Computed values

RPBE//r2SCAN+rVV10 run on pristine TiN(100), (dimethylamino)dimethyl(octyl)silane adsorbed, 1.78 nm² of surface per supercell (remark: not checked against measurements; crowded by its periodic images) finished: molecular E_ads, negative for exothermic adsorption = 1.10 eV
HSE06-D3(BJ)//r2SCAN+rVV10 run on amorphous HfO2 with 6.7 OH per nm², tetrakis(dimethylamido)hafnium adsorbed on a full inhibitor layer of butyl(dimethylamino)dimethylsilane (bound by SiMe2(nBu)(NMe2) + H* → SiC6H15* + C2H7N; 2.5 per nm²), 1.19 nm² cell (remark: not checked against measurements; one patch of a glass that a learned potential made) finished: molecular E_ads, negative for exothermic adsorption = -0.84 eV